First-principles data

ordered Ga₀.₅Al₁.₅O₃ in #146, interstitial Au atom by the study of a defect (r²SCAN, against HSE06's band edges) -> defect formation energy (DFE) with E_F at the center of the band gap, under defect-favoring growth conditions 10.20 eV, E_f(Au_i) at E_F = E_VBM + E_g/2 with μ_Au at its elemental value 10.20 eV